Computed values

DFT (r2SCAN) run on ordered In0.75Ga0.25S (space group Cmmm, orthorhombic) finished: mean atomic volume = 22 Å3/atom
PBE+SOC run on PbSn3Se2Te2 (space group I4/mmm, tetragonal) finished: mean atomic volume = 31 Å3/atom